First-principles data

MnTi4C5 (I4/m, #87), double counting: fixed, bands: r2scan, kelvin: 600; r²SCAN+DMFT at 600 K with a fixed double counting, paramagnetic; paramagnet's gap by DMFT 0.0 eV; lasting local moment by DMFT 1.84 μB; instantaneous local moment by DMFT 2.48 μB
LaTiAs2 (Pbcm); r²SCAN+rVV10; density 5.94 g/cm³; energy above competing phases 73 meV/atom; cohesive energy 5.20 eV/atom; states at Fermi level 0.45 per eV per atom
tetragonal MnHf<sub>3</sub>N<sub>3</sub> (P4/nmm), double counting: following, bands: pbesol, kelvin: 600; PBEsol+DMFT at 600 K, paramagnetic; paramagnet's gap by DMFT 0.0 eV; lasting local moment by DMFT 2.20 μB; instantaneous local moment by DMFT 2.85 μB
Li2PmTl (Fm-3m); r²SCAN+rVV10; density 7.36 g/cm³; states at Fermi level 0.197 per eV per atom
monoclinic Na<sub>2</sub>Cd<sub>2</sub>OTe<sub>2</sub> (C2/m); DFT-r2SCAN; volume 26 Å³ per atom
triclinic PdB<sub>3</sub> (P1); DFT-r2SCAN; net moment 0.0 μB per atom
orthorhombic magnesium cyanamide (Pnma); DFT-HSE06; calculated least direct gap 5.73 eV
rhombohedral iron(III) selenide (R-3c); DFT-r2SCAN; density 5.81 g/cm³; cohesive energy 3.69 eV/atom